reaction CN* → C* + N* on Si/Ti-terminated C54-TiSi2(131) (axes a < b < c) by rev-vdW-DF2 (remark: not checked against measurements; the surface itself rearranges) -> Δ$_{r}$E for separately adsorbed species -0.50 eV
indium(III) phosphide [No. 216], Cd substituting for In at an intrinsic stacking fault (ISF) on (111), charge q = -1, vs. the same site in the bulk on the polar fault's lower-energy side by r2SCAN (VASP) (remark: not checked against measurements; uncertain by about 0.005 eV from the potential step across the fault) -> site energy at 0.4 Å from the fault center toward the cation face (hexagonal stacking) 0.023 eV, segregation energy E$_{seg}$ (negative if favourable) in locally hexagonal stacking, 3.0 Å from the fault centre on the anion-face side 0.003 eV, segregation energy in a cubic-stacked layer 3.9 Å from the fault centre towards the cation face 0.037 eV, segregation energy in a cubic-stacked layer 10.7 Å from the fault centre towards the cation face 0.032 eV
alpha-quartz SiO2 [P3221], B on Si's site next to Mg on Si's site, charge -1, C1 symmetry, local vibrational mode: the 4th highest of 4, in a phonon gap by r²SCAN (remark: its lab check passed, but had no case like this; may lie within the host's longitudinal optical band) -> harmonic vibrational frequency shift on substituting ¹⁰B for the defect's ¹¹B 6.3 1/cm
P42/nmc HfO$_{2}$ containing 3.12 cation% Sn and non-compensating O vacancies on 3.12% of the O sublattice, fully relaxed Hf$_{31}$SnO$_{62}$ supercell, one special quasi-random structure by HSE06 (remark: not checked against measurements; the tetragonal cell is distorted, and is tetragonal only on average) -> theoretical band-gap energy (counting any defect levels) 2.60 eV
sapphire (aluminum oxide), substitutional antimony impurity at the aluminum site ($\mathrm{Sb_{Al}}$), overall spin moment 1 μB when the defect charge is +1, 0 μB when it is 0 by DD-r2SCAN (remark: one charge is never the lowest (negative U); such values missed their lab check) -> lattice relaxation energy in charge state +1, starting from the relaxed structure of charge state 0 1.54 eV, S (q = +1, from the q = 0 geometry) 26, effective phonon frequency ħΩ for charge state +1 in the +1/0 configuration coordinate diagram 52 meV, lattice relaxation energy in charge state 0, starting from the relaxed structure of charge state +1 1.68 eV, S (q = 0, from the q = +1 geometry) 29, effective phonon frequency ħΩ for charge state 0 in the +1/0 configuration coordinate diagram 52 meV
polar Pca2₁ phase of Hf$_{0.5}$Zr$_{0.5}$O$_{2}$ with 6.25 cat.% Sb and compensating vacancies on 1.56% of O sites, fully relaxed Hf$_{15}$Zr$_{15}$Sb$_{2}$O$_{63}$ supercell, one special quasi-random structure by HSE06 (remark: not checked against measurements) -> theoretical band-gap energy (counting any defect levels) 3.39 eV
gaseous WHF2, name: difluorohydridotungsten by ωB97M-V//ωB97X-D3(BJ) (remark: not checked against measurements; a ground state's spin is unsure) -> vertical ionisation energy (VIE) 8.70 eV, IE_ad 8.21 eV, vertical first electron affinity 0.90 eV, EA (adiabatic) 1.19 eV, anion VDE 1.67 eV
sandwich of non-crystalline HfO$_{2}$ between TaN(001) slabs (oxygen content raised by 4.8 atoms per nm²), Ta atom (bonded to 1 O at 1.97 Å and 5 N at 2.17 to 2.25 Å; in the electrode's outer plane) in a stack by LAK ΔSCF on r2SCAN geometries (remark: atoms' shifts narrowly missed their lab check; one small model of the interface; the stack has a lower, rebuilt form) -> Fermi-referenced Ta 4f binding energy of the solid minus the vacuum-referenced value for TaF$_{5}$ gas -11.32 eV, Ta 4f CLS vs. mean BE inside the electrode 0.46 eV
otherwise H-passivated Si(001)-(2×1) surface, band of the symmetric C-H stretch of CH3 bonded to Ge (one mode per cell) at the reacting site after the step SiH3CH3(g) → SiH3* + CH3* (at the two atoms of one dimer (bare Ge and bare Ge)), cell area 2.4 nm² by rev-vdW-DF2 (remark: not checked against measurements; the product may have lower forms) -> infrared band strength per cell for out-of-plane polarisation 2.5 km/mol
Mg-doped tetragonal (P42/nmc) Hf$_{0.5}$Zr$_{0.5}$O$_{2}$ with Mg on 6.25% of cation sites and compensating vacancies on 3.12% of O sites, fully relaxed Hf$_{15}$Zr$_{15}$Mg$_{2}$O$_{62}$ supercell, one special quasi-random structure by r2SCAN+rVV10 (remark: not checked against measurements) -> shortest pseudocubic lattice parameter 5.065 Å, pseudocubic lattice parameter b$_{pc}$, with a$_{pc}$ ≤ b$_{pc}$ ≤ c$_{pc}$ 5.070 Å, length of the longest pseudocubic cell edge 5.148 Å
gas-phase dissociation SnMe(OMe)3 → Sn(OMe)3 + CH3 by r2SCAN-D4//ωB97X-D3(BJ) (remark: not checked against measurements) -> bond cleavage energy at 0 K 2.48 eV
reaction vtms* → Si(CH3)2(CHCH2)* + CH3* on Cu(111), vtms: vinyltrimethylsilane, SiC5H12 by harmonic transition-state theory on optB88-vdW//rev-vdW-DF2 (remark: the same calculation in rev-vdW-DF2 missed its lab check on barriers) -> log10 k$_{fwd}$ (s⁻¹) at 200 °C -4.2, log10 k$_{fwd}$ (s⁻¹) at 300 °C -1.4, log10 k$_{fwd}$ (s⁻¹) at 400 °C 0.6, base-10 logarithm of the per-site reverse rate constant in s⁻¹ at 300 °C and unit coverages 2.6, log10 of the reactive sticking coefficient at 300 °C -13.2
amorphous oxide of In and Ga in the atomic ratio 1:5, Ga atom (bonded to 4 O; 3.11 Å from the defect) at an O vacancy holding one H (charge +1; as H on metal; the missing O was bonded to 3 Ga; nearest metals Ga at 1.9 Å, Ga at 2.1 Å, Ga at 2.3 Å, In at 3.0 Å and Ga at 3.4 Å) by LAK on r2SCAN geometries (remark: such values missed their lab check; a learned potential made the glass) -> nuclear quadrupole coupling constant C_Q of ⁷¹Ga 12.3 MHz
gaseous ZrI2, name: zirconium diiodide by r2SCAN-D4//ωB97X-D3(BJ) (remark: not checked against measurements; probably a little low, as the bonds to iodine come out too short) -> vertical first electron affinity 1.37 eV
amorphous In-Ga-Zn oxide (In:Ga:Zn = 5:1:3), O atom (bonded to 2 In and 1 Ga; 3.28 Å from the defect) at an O vacancy (charge 0; the missing O was bonded to 3 In and 1 Zn; nearest metals In at 1.7 Å, In at 1.9 Å, Zn at 2.2 Å, In at 2.7 Å and In at 3.5 Å) by HSE06 on r2SCAN geometries (remark: such values missed their lab check; a learned potential made the glass) -> C_Q(¹⁷O) 5.37 MHz
amorphous MoO3 with 4.1 OH per nm² (a model of molybdenum's native oxide), reaction O-H* + HfI4 → O-HfI3* + HI, 1.46 nm² cell by r2SCAN+rVV10 (remark: not checked against measurements; one patch of a glass that a learned potential made) -> reaction energy before product desorption, relative to the separated reactants -1.21 eV